Simulation summary

one added water molecule (whole or as two hydroxyls) in amorphous InGaZnO4 (cooled at 270 K/ps)
functional: HSE06 (relaxed in HSE06)
remark: a learned potential made the glass; not checked against measurements, and a related check on crystals missed
standard deviation over sites beside voids of the energy as two hydroxyls less that as the whole molecule: 0.41 eV

V_O near the interface of m-HfO₂ (001) over amorphous SiO₂, 0.6 Å into the amorphous SiO2 from interface 2, at a site bonded to 1 Hf + 1 Si, Fermi level at the VBM of monoclinic HfO2, against O2 molecules
functional: DFT (r2SCAN)
remark: one site in one model; not checked against measurements
E_form(q = +1): 3.30 eV
E_form(q = 0): 5.72 eV
E_form(q = -1): 10.18 eV
E_form(q = -2): 15.19 eV

adsorbate-free Ru (0001) facet, adsorbed product of the step MoO2Cl2 → MoOCl2* + O*, areal coverage of 0.99 per square nanometer
functional: r2SCAN on r2SCAN+rVV10 geometries
remark: the product may have lower forms
work function (WF) of the surface with the adsorbed species: 5.32 eV

alpha-quartz SiO2 [P3221], Pt on Si's site, in its lowest form at each charge
functional: DD-r2SCAN
remark: a doubtful state; the supercell may bias an open shell's anisotropy; depends on the cell's size; not checked against measurements
slope of defect formation energy vs. (001) biaxial tensile strain, charge state -1, Fermi level at VBM: -124 meV/%
dE_f/dε for uniaxial stress ∥ [100] (ε > 0 in tension, q = -1, EF = E_VBM, min. over orientations): -87 meV/%
upper limit over orientations of the formation energy vs. tensile strain slope, uniaxial stress along [100], charge -1, Fermi energy at the valence band edge: 5 meV/%

the gas-phase dissociation Mg(OAc)⁺ → Mg + OAc⁺ (rearranged)
functional: ωB97M-V//ωB97X-D3(BJ)
remark: not checked against measurements
reaction energy for dissociation at 0 K: 4.44 eV

hydroxyl-terminated monoclinic HfO₂(001) with 7.6 bridging OH/nm², loaded with 3.8 HF/nm², removal of one surface atom as H2O(g), cell area 1.05 nm²
functional: RPBE//r2SCAN+rVV10
remark: not checked against measurements; an upper bound
lowest removal energy found among the sites, with any ligands supplied by the surface: 0.59 eV

bare Mo(110), trimethylamine adsorbed, 1.12 nm² cell
functional: transition-state theory on optB88-vdW//r2SCAN+rVV10
remark: not checked against measurements
activation energy of non-dissociative desorption at 250 °C (Arrhenius): 1.13 eV
log10[k_des,mol (s⁻¹)] at 150 °C: 3.2
log10[k_des,mol (s⁻¹)] at 250 °C: 5.8
log10[k_des,mol (s⁻¹)] at 350 °C: 7.6
log10[k_des,mol (s⁻¹)] at 450 °C: 8.8

clean TiN(100), reaction [CH3O]* + Mo(NtBu)2(NMe2)2 → NMe2* + [CH3O]Mo(NtBu)2(NMe2) (Mo(NtBu)2(NMe2)2 = bis(tert-butylimido)bis(dimethylamido)molybdenum) at a full inhibitor layer of trimethoxy(propyl)silane (bound by Si(nPr)(OMe)3 → SiC5H13O2* + CH3O*; 1.7 per nm²), less one molecule per cell,, 1.78 nm² surface unit cell, gas-phase pressure of 10 Pa
functional: transition-state theory on rev-vdW-DF2//r2SCAN+rVV10
remark: not checked against measurements; from a constrained structure, not a true saddle; in the adsorbed product the ligand only bridges to the surface; the constraint may raise the top; the products lie above the transition state; the separated products may be too high; with estimated vibrations
log10 of the site-normalised net rate (s⁻¹) at 150 °C, parallel reactions not considered: -11.1
log10 of the site-normalised net rate (s⁻¹) at 250 °C, parallel reactions not considered: -10.4
log10 of the site-normalised net rate (s⁻¹) at 350 °C, parallel reactions not considered: -9.9

Si(100)-(2×1), with one H on each dimer atom, reaction [C4H9O3P]H* + Hf(NMe2)4 → [C4H9O3P]Hf(NMe2)3* + HNMe2 (Hf(NMe2)4 = tetrakis(dimethylamido)hafnium) at a full inhibitor layer of butylphosphonic acid (bound by BuPO3H2 + H* → PC4H10O3* + H2; 5.1 per nm²), 1.18 nm² cell, gas at 10 Pa
functional: transition-state theory on HSE06-D3(BJ)//r2SCAN+rVV10
remark: not checked against measurements; from a constrained structure, not a true saddle; with estimated vibrations
Arrhenius parameter Ea for the rate constant from the adsorbed state at 250 °C: 4.66 eV
log10[k(250 °C)/s⁻¹] for the adsorbed precursor state reacting: -35.0
base-10 logarithm of the reactive sticking coefficient, 250 °C: -47.7

dipolar dissociation (DD) channel e⁻ + WSF₄ → F⁻ + [WSF₃]⁺ + e⁻ (gas phase)
functional: B2GP-PLYP-D3(BJ)//ωB97X-D3(BJ)
remark: not checked against measurements
thermodynamic threshold energy at 0 K: 9.96 eV

MIM structure with a monoclinic HfO₂(010) dielectric, TiN(001) electrodes and 7.5 × 10¹⁴ cm⁻² of excess O, model's 2 Ti atoms bonded to three O and two N in the electrode in a stack
functional: PBEsol on r2SCAN geometries
remark: atoms' shifts narrowly missed their lab check; one small model of the interface
mean Ti 2p XPS binding-energy shift (initial-state approximation, referenced to the mean line position inside the electrode): 0.77 eV
minimum Ti 2p initial-state CLS with respect to the average line position in the electrode interior: 0.77 eV
maximum Ti 2p initial-state CLS with respect to the average line position in the electrode interior: 0.77 eV

the reaction Al(C2H5)3I* → Al(C2H5)3* + I* on Al-terminated γ-TiAl(110)
functional: optB88-vdW//rev-vdW-DF2
remark: this method puts whole depositions too far uphill
reaction energy E_rxn, non-interacting separate adsorbates: -0.06 eV

indium(III) phosphide (InP) [F4̄3m, no. 216], compressed along the [110] axis, cell otherwise free to relax
functional: RPBE
compressive true stress σ_true at 12% compressive strain: 12.1 GPa